First-principles data

monoclinic ordered TiIrSi$_{0.75}$Ge$_{0.25}$ in Pm by r²SCAN+D3(BJ) (remark: doubtful: it includes the strain energy of another functional's geometry) → E$_f$ -1.0 eV/atom
orthorhombic PbCdSnTe$_3$ in Imm2 by DFT-LDA (remark: doubtful: it includes the strain energy of another functional's geometry) → E$_f$ -0.3 eV/atom
LaBiO3 in R-3 by SCAN (remark: doubtful: it includes the strain energy of another functional's geometry) → E$_f$ -2.5 eV/atom
Pd4Au7 in P-1 by SevenNet-l3i5 (machine-learned potential) → E$_f$ -0.1 eV/atom
tetragonal UPS in P4/nmm by HSE06 hybrid DFT (remark: doubtful: it includes the strain energy of another functional's geometry) → E$_f$ -1.5 eV/atom
hexagonal ScAuGa in P6$_3$/mmc by PET-OMat-S (machine-learned potential) → E$_f$ -0.7 eV/atom
trigonal Ir$_2$Co$_2$PbGeO$_{12}$ in P31m by r2SCAN meta-GGA → E$_f$ -1.1 eV/atom
Ti3In2 in R-3m by DFT (PBEsol) → E$_f$ -0.1 eV/atom
orthorhombic ordered Sn$_{0.2}$Ge$_{0.8}$Se$_{0.5}$S$_{0.1}$Te$_{0.4}$ in Amm2 by DFT-LDA (remark: doubtful: it includes the strain energy of another functional's geometry) → E$_f$ -0.2 eV/atom
hexagonal TaNiCu in P-6m2 by DFT (PBEsol) → E$_f$ -0.1 eV/atom
Co4Ag4CuRu3 in Cm by r2SCAN meta-GGA → E$_f$ 0.4 eV/atom
cubic beryllium peroxide in Pa-3 by MACE-MPA-0 (machine-learned potential) → E$_f$ -1.3 eV/atom
Sr3Ga2As4 in C2/c by PET-OMAD-S+D3(BJ) (machine-learned potential) → E$_f$ -0.9 eV/atom
tetragonal Ag$_2$Sn in I4/mmm by r2SCAN meta-GGA → E$_f$ 0.1 eV/atom
monoclinic PbCd$_2$SeTe$_2$ in Cm by HSE06 hybrid DFT → E$_f$ -0.5 eV/atom
vacancy-ordered double perovskite Cs2TeCl6 in Fm-3m by optB88-vdW (remark: doubtful: it includes the strain energy of another functional's geometry) → E$_f$ -1.6 eV/atom
orthorhombic Pd$_7$SnP$_2$ in Fmmm by AM05 (remark: doubtful: it includes the strain energy of another functional's geometry) → E$_f$ -0.5 eV/atom
Sr2Pd3ZnAlGa3 in Cm by PET-OMat-S (machine-learned potential) → E$_f$ -0.6 eV/atom
tetragonal Au$_2$Ag in I4/mmm by r²SCAN+SOC → E$_f$ -0.1 eV/atom
rhombohedral Sr$_4$CaAl$_9$ in R-3m by DFT (PBEsol) → E$_f$ -0.3 eV/atom
tetragonal La$_4$PdZn in P4/mcc by HSE06 hybrid DFT (remark: doubtful: it includes the strain energy of another functional's geometry) → E$_f$ -0.3 eV/atom
GaAl3As3Bi in R3m by r2SCAN meta-GGA → E$_f$ -0.4 eV/atom
monoclinic BaSbO$_3$ in C2/m by r2SCAN meta-GGA → E$_f$ -2.3 eV/atom
tetragonal SrAg$_2$Al$_2$ in I4/mmm by MACE-MPA-0 (machine-learned potential) → E$_f$ -0.2 eV/atom